DFT results

Compound  Space group  System  Method  Remark  Energy of formation [eV]
monoclinic ZrHf6N7  C2/m  neutral Zr on the Hf site (ZrHf) (site 3 of 3), 42-atom cell, from the pure elements  DFT-PBEsol  doubtful: it relaxed to a cell whose proportions differ from the given one's by over 8%  -0.2
trigonal Al4GaIn3N8  P3m1  neutral N-site vacancy (VN) (site 4 of 8), 48-atom cell, from the pure elements  hybrid DFT (HSE06)  doubtful: it includes the strain energy of another functional's geometry  1.0
hexagonal AlAg2  P-62m  neutral interstitial Al (Al_i), 27-atom cell, Al-rich  DFT (r2SCAN)  -  3.3
RbAuZnS2  Cmme  neutral Zn-on-Au antisite, 30-atom cell, from the pure elements  PET-MAD-S 1.6 (machine-learned potential)  -  -0.1
johachidolite AlCaB3O7  -  neutral Al on the B site (AlB) (site 2 of 2), 48-atom cell, from the pure elements  DFT (LDA)  doubtful: it includes the strain energy of another functional's geometry  0.2
tetragonal Ni3La4Sb8  P-4m2  neutral Sb-site vacancy (VSb) (site 3 of 4), 30-atom cell, from the pure elements  DFT-PBEsol  doubtful  2.9
BeInAlSe4  I-4  neutral Al-on-In antisite, 56-atom cell, from the pure elements  hybrid DFT (HSE06)  doubtful: it includes the strain energy of another functional's geometry  -0.8
NiTeS  -  neutral S vacancy in a sheet, 36-atom cell, from the pure elements  DFT (LDA)  doubtful: it includes the strain energy of another functional's geometry  0.7